r2SCAN+D3(BJ)-ATM gives SnSiO4 (P-42_1m) a Voigt–Reuss–Hill shear modulus of 142.7 GPa, a Hill-averaged Young's modulus of 359.5 GPa, a C11 of 330.2 GPa, a C12 of 183.3 GPa and a C13 of 171.1 GPa.

MACE-MPA-0 (machine-learned potential) predicts that Fe2PtNi (P2/m) has a Voigt–Reuss–Hill shear modulus of 70.98 GPa, a Hill-averaged Young's modulus of 190.5 GPa, a ν (Hill average) of 0.342, a longitudinal wave speed c_L in a polycrystal of 5.006 km/s, a v_t (polycrystal) of 2.455 km/s and a Debye temperature from elastic wave velocities of 350.2 K.

MACE-MPA-0 (machine-learned potential) gives TaRuO4 (P2_1/c) a Voigt–Reuss–Hill shear modulus of 91.00 GPa, a Hill-averaged Young's modulus of 243.4 GPa, a ν (Hill average) of 0.337, a longitudinal wave speed c_L in a polycrystal of 6.394 km/s, a v_t (polycrystal) of 3.167 km/s and a Debye temperature from elastic wave velocities of 482.5 K.

MACE-MPA-0 (machine-learned potential) gives Ti3V2CN4 (R-3m) a Voigt–Reuss–Hill shear modulus of 127.3 GPa, a Hill-averaged Young's modulus of 325.1 GPa, a C11 of 387.5 GPa, a C12 of 149.9 GPa, a C13 of 175.8 GPa and a C33 of 405.9 GPa.

PET-MAD-S 1.6+D3(BJ) (machine-learned potential) gives Ga4TeSeS2 (P3m1) a Voigt–Reuss–Hill shear modulus of 18.67 GPa, a Hill-averaged Young's modulus of 46.70 GPa, a C11 of 96.24 GPa, a C12 of 26.21 GPa, a C13 of 11.98 GPa and a C33 of 32.18 GPa.

LDA gives SnBrI (P3m1) a Voigt–Reuss–Hill shear modulus of 8.70 GPa, a Hill-averaged Young's modulus of 22.62 GPa, a C11 of 35.53 GPa, a C12 of 12.46 GPa and a C13 of 12.91 GPa.

MACE-MPA-0+D3(BJ) (machine-learned potential) gives PbSrSn2O6 (Pmm2) a Voigt–Reuss–Hill shear modulus of 77.31 GPa, a Hill-averaged Young's modulus of 193.2 GPa, a ν (Hill average) of 0.249, a longitudinal wave speed c_L in a polycrystal of 5.534 km/s, a v_t (polycrystal) of 3.198 km/s and a Debye temperature from elastic wave velocities of 440.7 K.

PET-OMat-S (machine-learned potential) gives NiCu2Al3 (P4/mmm) a Voigt–Reuss–Hill shear modulus of 41.37 GPa, a Hill-averaged Young's modulus of 112.4 GPa, a C11 of 148.3 GPa, a C12 of 125.2 GPa, a C13 of 123.0 GPa and a C33 of 151.9 GPa.

CHGNet 0.3.0 (machine-learned potential) predicts that CuFeV4O12 (P-1) has a Voigt–Reuss–Hill shear modulus of 17.97 GPa, a Hill-averaged Young's modulus of 44.86 GPa, a ν (Hill average) of 0.248, a longitudinal wave speed c_L in a polycrystal of 3.884 km/s, a v_t (polycrystal) of 2.248 km/s and a Debye temperature from elastic wave velocities of 313.1 K.

PET-OMAD-S (machine-learned potential) gives PbSi2N4 (P2_1/m) a Voigt–Reuss–Hill shear modulus of 47.83 GPa, a Hill-averaged Young's modulus of 131.2 GPa, a ν (Hill average) of 0.371, a longitudinal wave speed c_L in a polycrystal of 6.319 km/s, a v_t (polycrystal) of 2.861 km/s and a Debye temperature from elastic wave velocities of 408.8 K.

PET-OMAD-S (machine-learned potential) gives TaW2N3 (P-6m2) a Voigt–Reuss–Hill shear modulus of 144.4 GPa, a Hill-averaged Young's modulus of 380.4 GPa, a C11 of 549.2 GPa, a C12 of 206.8 GPa, a C13 of 253.7 GPa and a C33 of 603.9 GPa.

MACE-MPA-0 (machine-learned potential) gives NbTi2Si6 (C222) a Voigt–Reuss–Hill shear modulus of 128.0 GPa and a Hill-averaged Young's modulus of 313.9 GPa.

SevenNet-l3i5+D3(BJ) (machine-learned potential) predicts that Cd2Zn3Te5 (R3m) has a Voigt–Reuss–Hill shear modulus of 14.50 GPa, a Hill-averaged Young's modulus of 39.23 GPa, a C11 of 63.15 GPa, a C12 of 37.25 GPa, a C13 of 29.22 GPa and a C33 of 81.75 GPa.

PET-MAD-S 1.6 (machine-learned potential) predicts that B4Al2P5As (Pmm2) has a Voigt–Reuss–Hill shear modulus of 89.68 GPa, a Hill-averaged Young's modulus of 215.8 GPa, a ν (Hill average) of 0.203, a Vickers hardness (empirical model) of 13.54 GPa, a longitudinal wave speed c_L in a polycrystal of 8.808 km/s and a v_t (polycrystal) of 5.375 km/s.

EAM (force field) gives Fe9Pt2Pd (P4/mmm) a Voigt–Reuss–Hill shear modulus of 32.97 GPa, a Hill-averaged Young's modulus of 92.17 GPa, a C11 of 177.2 GPa, a C12 of 136.6 GPa, a C13 of 148.2 GPa and a C33 of 148.2 GPa.

Stillinger-Weber (force field) predicts that Hg5S3Se2 (I-4m2) (in the Cd5S3Se2 lattice) has a Voigt–Reuss–Hill shear modulus of 21.82 GPa, a Hill-averaged Young's modulus of 58.75 GPa, a C11 of 95.60 GPa, a C12 of 42.60 GPa, a C13 of 52.58 GPa and a C33 of 85.14 GPa.